Computed values

According to PBEsol on HSE06 geometries, the complex formed by Hf-site Ta and H in an interstitial position in monoclinic HfO2 (space group P21/c, no. 14) (charge -1, spin 1/2, about C1 symmetry, nucleus: Hf with 7 O at 2.01 to 2.28 Å, 3.9 Å from the atom with the most spin) has a net spin on the atom (in its Voronoi cell) of 0.011 electrons.